Simulation summary

compound	symmetry	functional	remark	result
monoclinic AgPbAlTe3	No. 8	DFT (PBEsol)	doubtful	hole mass (harmonic mean over directions) 0.701 m_e
tetragonal AgAlSiSe4	No. 82	MS-B86bl	-	hole mass (harmonic mean over directions) 0.980 m_e
orthorhombic SbTaO4	No. 36	r2SCAN meta-GGA	-	hole mass (harmonic mean over directions) 2.351 m_e
rhombohedral Mg4TeO7	No. 146	DFT-LDA	-	hole mass (harmonic mean over directions) 2.616 m_e
tetragonal CdZn2S3	No. 119	DFT (PBEsol)	-	hole mass (harmonic mean over directions) 0.337 m_e
monoclinic Ca5MgS6	No. 12	r2SCAN meta-GGA	-	hole mass (harmonic mean over directions) 0.530 m_e
PbZn2Te3	Imm2	optB88-vdW	-	hole mass (harmonic mean over directions) 0.369 m_e
trigonal CsSrInI6	No. 149	PBEsol+D3(BJ)	doubtful	hole mass (harmonic mean over directions) 4.639 m_e
cubic calcium fluosilicate	No. 225	DFT (PBEsol)	doubtful	hole mass (harmonic mean over directions) 4.676 m_e
cubic NaAg3HfS4	No. 215	TASK	-	hole mass (harmonic mean over directions) 0.813 m_e
monoclinic La3CuO6	No. 10	r2SCAN+D3(BJ)	-	hole mass (harmonic mean over directions) 2.563 m_e
tetragonal LiAgGa2S4	No. 82	AM05	-	hole mass (harmonic mean over directions) 0.673 m_e
rhombohedral InGaSSe2	No. 160	r2SCAN meta-GGA	-	hole mass (harmonic mean over directions) 0.549 m_e
NaAlS2	R3m	M11-L	doubtful	hole mass (harmonic mean over directions) 1.701 m_e
tetragonal YGa2AlN4	No. 82	r2SCAN+rVV10	-	hole mass (harmonic mean over directions) 1.726 m_e
NaHHfF6	P1	DFT (PBEsol)	doubtful	hole mass (harmonic mean over directions) 5.749 m_e
trigonal LiCaScF6	No. 143	MVS	doubtful	hole mass (harmonic mean over directions) 4.381 m_e
monoclinic Pb3SnSeS3	No. 8	HISS	doubtful: the cells may differ in a second way, such as a distortion that only some of them made, so their differences needn't come from the stated change	hole mass (harmonic mean over directions) 0.151 m_e
hexagonal LiTaTe2	No. 194	DFT-LDA	-	hole mass (harmonic mean over directions) 0.776 m_e
tetragonal Zn4S3Te	No. 121	WC+SOC	-	hole mass (harmonic mean over directions) 0.325 m_e
trigonal Mg3Pb3Se5Te	No. 156	LAK	-	hole mass (harmonic mean over directions) 1.067 m_e
hexagonal LiCaP	No. 187	DFT (PBEsol)	doubtful	hole mass (harmonic mean over directions) 0.816 m_e
rhombohedral Rb4SeTe	No. 166	vdW-DF3-opt1	doubtful	hole mass (harmonic mean over directions) 2.273 m_e
tetragonal KAgAlGaS4	No. 82	HSE06 hybrid DFT	-	hole mass (harmonic mean over directions) 1.972 m_e; shear modulus (Hill average) 7.60 GPa; Young's modulus (Hill average) 21.72 GPa; highest zone-centre vibration of the computed cell 442.8 cm⁻¹; energy of mixing from KAgGa2S4 and KAgAl2S4 in the I-42m structure 0.594 meV/atom; Poisson's ratio (Hill average) 0.429